Computed values

Task: estimate the transition-state theory on optB88-vdW//r2SCAN+rVV10 result for p-toluidine adsorbed on clean W(110) (10 Pa gas pressure, 1.13 nm² cell) (remark: not checked against measurements).
Answer: log10 θeq of the intact molecule at 250 °C, neglecting reactions 0.0